Formula; Space group; Method; Density ρ [g/cm^3]; E_hull (compound itself excluded from the hull) [meV atom⁻¹]; E_coh [eV atom⁻¹]; N(EF) [per eV per atom]
VFeCo2; Fm-3m, no. 225; r²SCAN; 7.98; 35; 4.85; 0.49
Eu3Be3AsP2; P-62m, no. 189; r²SCAN; 6.19; 34; 4.00; 0.60